First-principles data

Formula & Symmetry & Case & Theory & Remark & Nickel-61 quadrupolar coupling constant CQ [MHz] & ηQ \\
\hline
anatase TiO2 & No. 141 & Ni at the Ti position (Ni_{Ti}), charge -2, spin 1, about D2d symmetry, nucleus: Ni with 6 O at 2.01 to 2.09 Å, part of the defect and with the most spin & hybrid DFT (HSE06) & not checked against measurements & 4.99 & 0.00 \\